Simulation summary

Crystal; Symmetry; System; Theory; Remark; Result
1T-PtSe2; P-3m1; -2% uniaxial strain along [1-100]; optB88-vdW; doubtful: it relaxed to a cell whose proportions differ from the given one's by over 8%; "electronic density of states near the Fermi level (within about 0.2 eV) 0.161 states/eV per atom; strain-induced change in total energy 3.055 meV/atom; σ_uniaxial (tensile > 0) -2.273 GPa"
Al1 Ti1; #63; -; PBE; -; "electronic density of states near the Fermi level (within about 0.2 eV) 0.790 states/eV per atom; average electron speed at the Fermi level 3.257 10⁵ m/s"
ordered PtGe0.5Si0.5; #51; (001) biaxial strain, ε∥ = +2%, ε⊥ = 0; PBE; -; electronic density of states near the Fermi level (within about 0.2 eV) 0.198 states/eV per atom
Au3 Cu1 Sn4; #10; (010) biaxial strain, ε∥ = -2.4%, ε⊥ = 0; PW91; -; electronic density of states near the Fermi level (within about 0.2 eV) 0.317 states/eV per atom
MnP-type NiSi; Pnma; at 6 GPa; PBE; -; electronic density of states near the Fermi level (within about 0.2 eV) 0.244 states/eV per atom
Ag3 In4 Sb1; #6; -; PBEsol; -; electronic density of states near the Fermi level (within about 0.2 eV) 0.351 states/eV per atom
Co2 Fe2 Ni1 Pt1; #123; -; PBEsol; -; "electronic density of states near the Fermi level (within about 0.2 eV) 0.920 states/eV per atom; spin polarization around the Fermi energy -65.32 %; maximum local spin moment 2.776 Bohr magnetons"
Sc1 Te1; #216; -; PBEsol; -; "electronic density of states near the Fermi level (within about 0.2 eV) 0.872 states/eV per atom; average electron speed at the Fermi level 3.410 10⁵ m/s; energy per atom referenced to the NiAs-type structure 492.9 meV/atom"